Ti2NbMo3 in Cmmm, -2.4% biaxial strain in the (001) plane by PBEsol -> longest distance from Ti to its first shell of neighbours 3.137 Å, strain normal to the (001) plane 3.002 %
Ta2SrPbO6 in P4/mmm, #123, +1.5% isotropic strain within the (110) plane by PBE -> calculated band gap 0.00 eV